Computed values

Fe2PtPdNi4 (Pmm2) by WC → mean density of states in a window of roughly ±0.2 eV centred on E_F 0.796 states/eV per atom, spin polarisation of the electronic states near the Fermi level -59.77 %, maximum local spin moment 2.962 μ_B
tetragonal Ga5 La1 Ni1 (P4/mmm, No. 123) by PBEsol+SOC → mean density of states in a window of roughly ±0.2 eV centred on E_F 0.413 states/eV per atom
Sr2TeCl2 (R-3m), on the lattice of Sr2TeBr2 by rev-vdW-DF2 → elastic stiffness c33 1.60 GPa, elastic stiffness c44 1.42 GPa, Poisson's ratio ν_H in the Hill approximation 0.165
orthorhombic Al1 Cu1 Ir1 (Imma, No. 74) by DFT-PBEsol → mean density of states in a window of roughly ±0.2 eV centred on E_F 0.539 states/eV per atom
Al3Sb2Se (Immm) by DFT (r2SCAN) → mean density of states in a window of roughly ±0.2 eV centred on E_F 0.232 states/eV per atom, Voigt–Reuss–Hill shear modulus 45.40 GPa, E_Hill 111.7 GPa, Poisson's ratio ν_H in the Hill approximation 0.231, speed of sound (longitudinal, polycrystalline) 5.083 km s⁻¹, transverse wave speed c_T in a polycrystalline solid 3.008 km s⁻¹
monoclinic Co1 Fe1 Pd4 Si10 (C2/m, No. 12) by DFT (r2SCAN) (remark: doubtful) → E_f 0.0 eV/atom
monoclinic Mg1 O7 Si2 Ti1 (C2, No. 5) by hybrid DFT (HSE06) → calculated band gap 5.0 eV
tetragonal Cr1 Rh5 (P4/mmm, No. 123), +2.4% [100] uniaxial strain, lateral dimensions fixed by PET-OMat-S (machine-learned potential) → E_strained − E_unstrained 10.21 meV atom⁻¹, applied uniaxial stress (σ > 0 for tension) 9.622 GPa